orthorhombic Pd2NiTe2 [No. 72] by r²SCAN+rVV10 → formation energy -0.3 eV per atom